DFT results

In2C3N6 (space group P6_3/mcm, No. 193) by r²SCAN+rVV10 => average volume per atom 14 Å³ per atom
TlGa15As16 (space group I-43m), (211) surface by r2SCAN => surface formation energy 0.8 J/m²
SnSr4NaSe2S2 (space group Pmmn, No. 59), neutral Se-site vacancy by r2SCAN => vacancy-induced Δμ_tot 0.02 μB
corundum-type Ga2O3 by a fit to the RPA's screening (on r²SCAN's bands) => reciprocal screening length 1.51 Å⁻¹